half-Heusler NiYSb was studied in r²SCAN, where its energy to give off solid Sb equals 1.90 eV per Sb atom and its mass that the first step gives off as Sb equals 12.9 %.